Computed values

[r2SCAN] trigonal HfZr2Se6 (P-3m1): electron-phonon coupling λ with 0.1 electrons per atom in r2SCAN = 0.34, logarithmic mean energy of the phonons that couple with 0.1 electrons per atom in r2SCAN = 13.2 meV, superconducting temperature by anisotropic theory with 0.1 electrons per atom in r2SCAN = 0.3 K, superconducting temperature with 0.1 electrons per atom in r2SCAN = 0.2 K